Simulation summary

Within r2SCAN+rVV10, Cd3 S3 Te1 Zn1 [R3m] is found to have an atomic volume of 26 Å³ per atom.
Within PET-OMAD-S (machine-learned potential), Ge4 Se3 Sn1 Te2 [R3m] is found to have a ΔHf of -0.2 eV/atom.
Within r²SCAN, Na1 O2 Sb1 [C2/c] is found to have a static εr of 18.
Within PBEsol, C1 N1 Ta2 Zr2 [P3m1] is found to have a ΔHf of -0.9 eV/atom.
Within PBEsol, Al6 Cd2 W3 Zn1 [Fmmm] (remark: doubtful: it relaxed to a cell whose proportions differ from the given one's by over 8%) is found to have a bulk modulus of 154 GPa.
ordered In0.5Ga0.5P [C2/m] was studied in PET-OMAD-S (machine-learned potential), where its atomic volume equals 18 Å³ per atom.
Within MACE-MPA-0 (machine-learned potential), Ag1 Au1 Na2 Se2 [P-6m2] is found to have a c44 of 6.12 GPa, a ν (Hill average) of 0.393, an isotropic aggregate VP of 2.737 km s⁻¹, a polycrystalline transverse sound velocity of 1.149 km s⁻¹ and a Debye temperature ΘD from the average sound velocity of 133.6 K.
Within LDA, ordered Zr0.5Ti0.5As [R-3m] is found to have a ΔHf of -1.1 eV/atom.
Within LAK, rhombohedral BaTiO3 [R3m] (-1.6% uniaxial strain along [1-100]) is found to have a computed smallest direct gap of 3.134 eV. When unstrained BaTiO3 (tetragonal, P4mm) is measured, the smallest direct gap is 3.05 eV (single crystal, 298 K, from k^2 extrapolation, optical absorption edge).
Within PBEsol, Be1 Bi4 Cd1 Ge2 [I-4] (cell parameters taken from BeCdSn2Bi4) is found to have a lowest zone-center optical phonon frequency (negative if imaginary) of 36.21 cm⁻¹.
Within LDA, Au2CrO2 [P-3m1] (remark: doubtful) is found to have a near-Fermi-level density of states (DOS, window half-width ≈ 0.2 eV) of 0.500 states/eV per atom.
Within PET-OMat-S (machine-learned potential), Ga1 La3 Tl2 [P-3m1] is found to have an atomic volume of 30 Å³ per atom.
Within HSE06+BSE, Mg1 S3 Zn2 [Pmn2_1] is found to have a refractive index at 589 nm including excitonic effects of 2.432.
Cs1 K1 Rb2 Te2 [P-3m1] was studied in PET-OMAD-S+D3(BJ) (machine-learned potential), where its ΔHf equals -1.0 eV/atom.
Within LDA+U, Mn1 S2 Zn1 [P-4m2] is found to have a magnetic moment per atom of 0.0 μ_B/atom.
MoSi2-type Ti2Pd [I4/mmm] (biaxially strained by -4.5% in the (100) plane, cell otherwise fixed) was studied in PBEsol, where its lowest zone-center optical phonon frequency (negative if imaginary) equals 186.6 cm⁻¹.